Task: estimate the r²SCAN+rVV10 result for Ba2EuO3 (space group P-3m1).
Answer: volume 19.0 Å³/atom

Task: estimate the r²SCAN result for LiCuSe (space group P4/nmm).
Answer: volume 15.8 Å³/atom